vdW-DF-cx run on As2TeSe (space group P2_1/m, #11) finished: net moment = 0.0 μB/atom
HSE06 run on tetragonal Rb2KInF6 finished: net moment = 0.0 μB/atom
r2SCAN+U run on FeOsO4 (space group C2/m, #12) finished: energy of formation = -1.4 eV/atom
HSE06 run on Ba2OTe (space group P4/nmm) finished: net moment = 0.0 μB/atom
r²SCAN run on BaCuSi2O6 (space group P4/mmm) finished: density = 4.13 g/cm³, energy above competing phases = 23 meV/atom, cohesive energy = 5.90 eV/atom
r2SCAN+rVV10 run on RbLiGe2S5 (space group P222_1, #17) finished: net moment = 0.0 μB/atom
HSE06 run on Ba2SbCl (space group R-3m) finished: calculated least direct gap = 1.54 eV
PBE run on Sn(TeO3)2 (space group P-3, #147) finished: net moment = 0.0 μB/atom